First-principles data

Ba3Pb2Si2 [Immm] by GGA-PBEsol -> computed E<sub>g</sub> 0.00 eV
ZrSe<sub>3</sub> [Cmcm], at 3 gigapascals by SCAN+rVV10 -> computed E<sub>g</sub> 0.17 eV; vs experiment: ZrSe3 (ZrSe3 type, P21/m) at ambient pressure: optical gap = 1.25 eV